Calculated properties

Calculations on a C dangling bond (backed by three Si) near the interface of SiO2 on 4H-SiC(1-100) (1.2 Å into the 4H-SiC from interface 2, total charge 0, reaction: C• + H2 → C-H + H) with HISS (remark: one path at one site in one model; the same calculation in HSE06 missed its lab check) yield an activation energy of the forward reaction of 0.83 eV, an Ea,rev of 0.73 eV and a total-energy change from initial to final state of 0.10 eV.

Calculations on a threefold-coordinated As with a dangling bond, bonded to one As, one Ga and one In, near the interface of Al2O3 on the As-terminated In0.5Ga0.5As(001) surface (1.4 Å into the In0.5Ga0.5As from interface 2, the lower As-terminated (001) face of In0.5Ga0.5As against Al2O3, total charge 0, reaction: As-H + H′2 → As-H′ + HH′) with hybrid DFT (HSE06) (remark: one path at one site in one model; an end point may not be fully relaxed; more than one step, with one saddle converged; the path dips below its start; not checked against measurements) yield an activation energy of the forward reaction of 0.88 eV.

Calculations on a Si dangling bond (backed by three Si, a centre of the Pb family) near the interface of SiO2 on strained Si0.75Ge0.25(110), lattice-matched in-plane to Si (0.7 Å into the Si0.75Ge0.25 from interface 2, total charge -1, reaction: Si-H → H in one of that atom's back bonds) with DFT (r2SCAN) (remark: one path at one site in one model; a carrier stays in the bands, so the reacting atoms have another charge; the same calculation in HSE06 missed its lab check) yield an activation energy of the forward reaction of 1.92 eV.